Simulation summary

We ran PBEsol on BeMnSe2 in I-42d and found that its volume is 19.8 Å^3/atom.

We ran HISS on Pt2Ni2AgRu3 in I4mm and found that its volume is 13.3 Å^3/atom.